Calculated properties

[HSE12s] orthorhombic Pd₂AgAuZn (space group Cmcm): cell volume per atom = 15.7 A^3/atom
[PBEsol+D3(BJ)] trigonal MgCd₅S₄Te₂ (space group P3m1): cell volume per atom = 26.4 A^3/atom
[r²SCAN-L] CrZn (space group Pm-3m): cell volume per atom = 14.4 A^3/atom
[PET-OMat-S (machine-learned potential)] orthorhombic V₅Ir (space group Cmmm), pressure: 8 GPa: cell volume per atom = 13.0 A^3/atom